{"formula": "solid Os(tfac)2(CO)2", "case": "molecular crystal (hypothetical), prototype: Ru analogue, space group: P-1, f.u. per primitive cell: 2, disorder: approximated by an ordered model", "xc": "r²SCAN-D4//rev-vdW-DF2", "remark": "the same calculation in rev-vdW-DF2 missed its lab check on differences between like compounds", "ΔH_sub(298 K) [kJ/mol]": 99.9}
{"formula": "solid In(tBu)3", "case": "molecular solid, P21/c, 4 f.u. per primitive cell", "xc": "r²SCAN+rVV10//rev-vdW-DF2", "remark": "the same calculation in rev-vdW-DF2 missed its lab check on differences between like compounds", "ΔH_sub(298 K) [kJ/mol]": 95.8}
{"formula": "solid Fe(C5H4Me)2", "case": "molecular solid, P21/c, 4 f.u. per primitive cell", "xc": "PBE0-D4//rev-vdW-DF2", "remark": "the same calculation in rev-vdW-DF2 missed its lab check on differences between like compounds", "ΔH_sub(298 K) [kJ/mol]": 76.7}
{"formula": "solid MgNb2(C2H6O)2(OEt)12 (C2H6O has SMILES CCO)", "case": "molecular crystal, space group P-1, 1 formula unit per primitive cell, an ordered model of a disordered crystal", "xc": "r²SCAN-D4//rev-vdW-DF2", "remark": "the same calculation in rev-vdW-DF2 missed its lab check on differences between like compounds", "ΔH_sub(298 K) [kJ/mol]": 146.2}
{"formula": "solid Sn(C7H11N2)2 (C7H11N2 has SMILES CN(C)Cc1ccc[n-]1)", "case": "molecular solid, P21/c, 4 f.u. per primitive cell", "xc": "PBE0-D4//rev-vdW-DF2", "remark": "the same calculation in rev-vdW-DF2 missed its lab check on differences between like compounds", "ΔH_sub(298 K) [kJ/mol]": 117.1}
{"formula": "solid Sr(C5Me5)2(thf)2", "case": "molecular crystal, space group C2/c, 4 formula units per primitive cell", "xc": "rev-vdW-DF2", "remark": "this method missed its lab check on differences between like compounds; this functional's sublimation energies depend on the pseudopotentials", "ΔH_sub(298 K) [kJ/mol]": 175.7}